{"compound": "surface-hydroxylated α-Al2O3(0001) with bridge-bonded OH at an areal density of 15.3 nm⁻²", "system": "band of the symmetric Si-H stretch of SiH3 bonded to O (one mode per cell) at the reacting site after the step O-H* + SiH3(NSi2H6) → O-SiH3* + disilazane, 1.4 nm² cell", "method": "rev-vdW-DF2", "remark": "such values missed their lab check in r2SCAN+rVV10; the product may have lower forms", "vibrational frequency in the harmonic approximation [cm⁻¹]": 2130}
{"compound": "elementary step CH2CH2I* + * → CH2ICH* + H* on Ru(0001)", "method": "harmonic transition-state theory on RPBE//rev-vdW-DF2", "remark": "only an estimate, as no saddle converged; a reactant or product has no intact minimum", "log10 of the reverse rate coefficient in s⁻¹ per surface site at 300 °C, for unit coverages of the reacting species": 10.1}
{"compound": "TiAlN2", "space_group": "No. 141", "system": "Cu_i diffusion, an ordered alloy", "method": "optB86b-vdW on r2SCAN geometries", "remark": "not checked against measurements", "3D migration barrier [eV]": 0.95, "formation energy of the highest transition state for Cu migration, referenced to bulk Cu [eV]": 8.54}
{"compound": "elementary step CH3C(C)C* + * → CH2C(C)C* + H* on Ni(111)", "method": "harmonic transition-state theory on optB88-vdW//rev-vdW-DF2", "remark": "the same calculation in rev-vdW-DF2 missed its lab check on barriers", "decadic logarithm of the forward rate coefficient in s⁻¹ at 200 °C": -0.8, "decadic logarithm of the forward rate coefficient in s⁻¹ at 300 °C": 1.5, "decadic logarithm of the forward rate coefficient in s⁻¹ at 400 °C": 3.2, "log10 of the reverse rate coefficient in s⁻¹ per surface site at 300 °C, for unit coverages of the reacting species": 6.7}